First-principles data

Calculations on MnCo₂Pd₃Ni₉ (Cm) with PET-OMat-S (machine-learned potential) yield a B0 of 184 GPa.
With r²SCAN, we obtain for NbV₃Cr₂Co₂ (I4mm) (remark: doubtful) a B0 of 164 GPa.